DFT results

formula  theory  largest H-F stretch [pm]
structure with chemical formula (HF)2(HCl)(H2S)(NH2F)  B3LYP-D3(BJ)  9.65
structure with chemical formula (HF)2(HCl)(NH2F)  B3LYP-D3(BJ)  7.38